{"formula": "La5Al2Sb (lanthanum aluminum antimonide)", "sg": "I4/mcm, tetragonal", "xc": "r2SCAN meta-GGA", "field gradient Vzz (Al) [×10²¹ V/m²]": -0.58, "field gradient's asymmetry (Al)": 0.95, "quadrupole coupling size (Al) [MHz]": 2.05, "highest NQR line (Al) [MHz]": 0.548, "field gradient Vzz (Sb) [×10²¹ V/m²]": -1.36, "field gradient's asymmetry (Sb)": 0.00}
{"formula": "Sc5IrGa4", "sg": "P4/mmm", "case": "193Ir Mössbauer spectrum", "xc": "r2SCAN meta-GGA", "isomer shift against Ir metal (Ir) [mm/s]": 1.31}